First-principles data

## hydroxylated (010) surface of β-Ga2O3 with terminal and bridging OH densities of 5.8 and 5.8 nm⁻², respectively, reaction O-H* + Ti(NMe2)4 → O-Ti(NMe2)3* + HNMe2 (first ligand exchange), surface cell area 1.37 nm²
r2SCAN+rVV10 results
transition-state interatomic distance of the H–N bond made in the reaction: 1.41 Å
transition-state interatomic distance of the Ti–O bond made in the reaction: 2.24 Å
d(O–H) at the TS (bond cleaved): 1.12 Å
d(Ti–N) at the TS (bond cleaved): 2.09 Å
lower-bound estimate of the transition structure's imaginary frequency: 517 cm⁻¹

## β-Si3N4(0001) with 6.0 NH2 and 6.0 NH per nm², reaction Si-N-H* + Ti(NMe2)4 → Si-N-Ti(NMe2)3* + HNMe2 (next cycle's ligand exchange; following N-H* + SiCl4 → N-SiCl3* + HCl and then N-SiCl3* + NH3 → N-SiCl2(NH2)* + HCl and then N-SiCl2(NH2)* + NH3 → N-SiCl(NH2)2* + HCl and then N-SiCl(NH2)2* + NH3 → N-Si(NH2)3* + HCl; the grafted Si is bonded to one NH of the surface), 1.50 nm² cell
r2SCAN+rVV10 results
TS bond length of the new H-N bond: 1.33 Å
TS bond length of the new Ti-N bond: 2.23 Å
TS bond length of the scissile N-H bond: 1.25 Å
TS bond length of the scissile Ti-N bond: 2.20 Å
lower bound on the imaginary barrier frequency ω‡: 1073 cm⁻¹